{"compound": "a stack of amorphous HfO2 between TaN(001) electrodes with 4.8 more O per nm²", "system": "interface 2", "method": "GGA-PBEsol", "remark": "one small model of the interface; the same calculation in HSE06 failed its lab check on electron barriers", "E_F − E_VBM of the oxide [eV]": 2.96}
{"compound": "OSG network (SiCOH) of composition Si22C22O33H66 with as many CH3 groups as silicon atoms", "system": "one CO2 molecule, lowest-energy interstitial site of one cell, centre 2.37 Å from the nearest pristine host atom, shortest contact with the host O···H 2.54 Å, static configuration", "method": "r2SCAN+rVV10", "remark": "the glass is a bond-switching model", "7th highest harmonic normal-mode frequency of the gas species with the glass network fixed [1/cm]": 80, "8th highest harmonic normal-mode frequency of the gas species with the glass network fixed [1/cm]": 70, "9th highest harmonic normal-mode frequency of the gas species with the glass network fixed [1/cm]": 50}
{"compound": "reaction RuCp2* + O* → Ru(Cp)* + cyclo[CH(O)CHCHCHCH]* on Ru(0001)", "method": "RPBE//rev-vdW-DF2", "remark": "the path may rise further; only an estimate, as no saddle converged", "reaction barrier referenced to the separately adsorbed reactants [eV]": 1.43}
{"compound": "In-Ga-O in the amorphous phase (In:Ga at. ratio 2:1)", "system": "In atom (neighbours O at 2.03, 2.07, 2.16, 2.19 and 2.21 Å; nearest metal Ga at 2.96 Å; 2.46 Å from the defect) at an O vacancy (charge +1; the missing O was bonded to 4 In; nearest metals In at 2.1 Å, In at 2.2 Å, In at 2.4 Å, In at 2.5 Å and Ga at 3.4 Å)", "method": "HSE06 on r2SCAN geometries", "remark": "a learned potential made the glass; it may ionize in a larger cell; this form is never the stable one in HSE06", "s-orbital spin population in the atom's PAW sphere [electrons]": 0.009, "p component of the local spin magnetization in the PAW sphere [electrons]": 0.004, "on-site d spin population (PAW sphere) [electrons]": 0.001}